Calculated properties

We ran rev-vdW-DF2 on Al(CH3CH(CH3)O)Cl adsorbed on Al-terminated γ-TiAl(110) and found that its Al-Cl bond length within the adsorbate is 2.16 Å.